Computed values

P63/mmc La(0001) on P6/mmm Li3N(10-10) | r2SCAN+rVV10 with HSE06 band edges (remark: this method failed a lab check: a barrier's change between two metals on one substrate) | electron barrier -0.12 eV | hole barrier 2.13 eV